Calculated properties

With r²SCAN, we obtain for the Mn_Mo + O_i defect complex in Mo (molybdenum) in Im-3m (108-site supercell, pair separation 3.90 Å, 1 common host neighbor, O coordinated by 6 Mo) a shortest O-Mo interatomic distance of 1.94 Å.